Computed values

[r²SCAN+D3(BJ)] SnO2 [P-3m1] (remark: without LO-TO splitting): top zone-centre optical mode = 519 cm⁻¹; vs lab value: SnO2 (rutile, P42/mnm): highest zone-centre phonon = 776 cm⁻¹ (B2g Raman)
[HSE06 hybrid DFT] Cs2LiFeCl6 [Fm-3m] (remark: not the ground state): largest atomic spin magnetic moment = 4.115 μB
[HSE06 hybrid DFT] TaHg3 [P-6m2]: volume = 20.4 Å^3/atom
[DFT (PBEsol)] Nb4Mn4Ni4GaSi3 [P-43m]: incompressibility = 219 GPa
[LAK] Cu4In3Sn3 [P3m1]: computed energy gap = 0.00 eV
[DFT (PBEsol)] ZrNbRu2Co2 [Imm2], on the lattice of TiNbRu2Co2: N(E) within ~0.2 eV of E_F = 1.078 states/eV per atom
[DFT (PBEsol)] LaCuN3 [R-3m]: N(E) within ~0.4 eV of E_F = 0.710 states/eV per atom
[DFT (PBEsol)] InAlO3 [R3c], -1.5% biaxial strain in the (0001) plane: electron effective mass = 0.30 m_0
[r2SCAN meta-GGA] Ba3SnTe4 [Pmm2]: ΔH_f = -1.62 eV per atom
[MACE-MPA-0 (machine-learned potential)] Ba2PtO2F2 [I4/mmm], -2.4% biaxial strain parallel to (110): volume = 17.6 Å^3/atom
[r2SCAN meta-GGA] Nb4Ta3Mo2 [P-3m1], pressurized to 4 GPa (remark: doubtful): N(E) within ~0.2 eV of E_F = 0.954 states/eV per atom
[DFT (PBEsol)] CaMoF6 [Fm-3m]: net spin moment = 0.25 μ_B/atom
[HSE06 hybrid DFT] Y2ZnHfO6 [C2/m]: electron effective mass = 0.54 m_0
[MACE-MPA-0 (machine-learned potential)] CePt2Zn3 [P6/mmm], -2% biaxial strain parallel to (0001): strain energy E_s = 7.496 meV per atom, average of the two in-plane principal stresses (tension taken as positive) = -3.519 GPa
[B3PW91] HgBe3S3Se [Pmm2]: computed energy gap = 3.17 eV
[HSE06 hybrid DFT] SiO2 [P6322], -3% axial strain along [1-100] at fixed cross-section: computed energy gap = 7.38 eV; vs lab value: unstrained SiO2 (phase not stated): band gap = 9.0 eV (300 K)
[PET-OMat-S (machine-learned potential)] Co4SnGe [Pmc21] (remark: without LO-TO splitting): top zone-centre optical mode = 277 cm⁻¹
[WC] Li2CuPS4 [I-42m]: directionally averaged hole effective mass (harmonic mean) = 1.871 m_0
[r²SCAN+D3(BJ)] Hf3Se2Te4 [P-3m1]: volume = 28.8 Å^3/atom
[DFT (PBEsol)] MnAu5 [Pmmn], ε_biax = +2.4% in the (100) plane, all other strains zero: computed energy gap = 0.00 eV
[DFT-LDA] HfZr3SnO10 [R3m]: directionally averaged hole effective mass (harmonic mean) = 0.868 m_0
[r²SCAN+D3(BJ)] CsMg3CdAs3 [Pmm2]: ΔH_f = -0.71 eV per atom
[DFT-LDA] delafossite CuAlO2 [R-3m], -1% axial strain in the [0001] direction: electron effective mass = 0.76 m_0
[rev-vdW-DF2] C5N4 [R3c]: computed minimum direct band gap = 5.615 eV
[DFT (PBEsol)] HfVSi [P4/nmm]: incompressibility = 175 GPa
[SevenNet-0 (machine-learned potential)] HgBe7S5Se3 [P3m1]: lowest optical phonon frequency at Γ (imaginary shown as negative) = 26.89 cm⁻¹
[N12] Ir2Ni [P-3m1], -0.75% biaxial strain parallel to (11-20): N(E) within ~0.2 eV of E_F = 1.260 states/eV per atom, mean magnitude of the group velocity on the Fermi surface = 4.043 10⁵ m/s, strain energy E_s = 2.982 meV per atom, average of the two in-plane principal stresses (tension taken as positive) = -4.765 GPa
[HSE06 hybrid DFT] SnS [P21/m], -1.5% biaxial strain in the (010) plane: lattice parameter a = 4.273 angstrom, cell length b = 4.044 angstrom, c-axis lattice parameter = 5.908 angstrom, density = 5.152 g cm⁻³, mean nearest-neighbour (NN) spacing = 2.619 angstrom, shortest S–X distance (X in the first shell) = 2.619 angstrom; vs lab value: unstrained SnS (herzenbergite, Pnma): density = 5.22 g/cm³
[DFT (PBEsol)] Y2Al3InN6 [P1]: electron effective mass = 0.30 m_0
[r2SCAN meta-GGA] ZrCo5 [F-43m]: ΔH_f = -0.13 eV per atom
[MACE-MPA-0 (machine-learned potential)] Sr2CaIrSe6 [P21/c]: volume = 27.1 Å^3/atom
[LDA (VWN)] Sc2TiCu [P4/mmm]: N(E) within ~0.2 eV of E_F = 1.178 states/eV per atom, mean magnitude of the group velocity on the Fermi surface = 2.397 10⁵ m/s